With the study of adsorption in HSE06 (starting from r2SCAN's structures), we obtain for a (001) slab of monoclinic WO$_{3}$ (P2$_{1}$/c) a NH$_{3}$ adsorption energy (HSE06) of -1.15 eV.